First-principles data

formula  symmetry  system  functional  result
rhombohedral Cd2P2Se6  R-3  at 300 K  r2SCAN+rVV10  frequency below which phonons contribute 50% of κL 31 cm-1; frequency below which phonons contribute 90% of κL 80 cm-1
β-InSe  -  -  r2SCAN+rVV10  rms vibrational amplitude of indium in the c direction at 298 K 0.141 Å; square root of the mean-square displacement (MSD) of In along an axis normal to c at 298 K 0.116 Å; rms vibrational amplitude of selenium in the c direction at 298 K 0.135 Å; square root of the mean-square displacement (MSD) of Se along an axis normal to c at 298 K 0.111 Å
monoclinic HgCu2GeTeSe3  Cm  -  r2SCAN+rVV10  √⟨u²⟩ per Cartesian component for Cu at 0 K 0.054 Å; √⟨u²⟩ per Cartesian component for Hg at 0 K 0.045 Å; √⟨u²⟩ per Cartesian component for Ge at 0 K 0.042 Å; √⟨u²⟩ per Cartesian component for Te at 0 K 0.040 Å; √⟨u²⟩ per Cartesian component for Se at 0 K 0.044 Å
monoclinic Fe2Cs6O5  Cm  -  r2SCAN+U+rVV10  magnetic moment per atom 0.0 μB/atom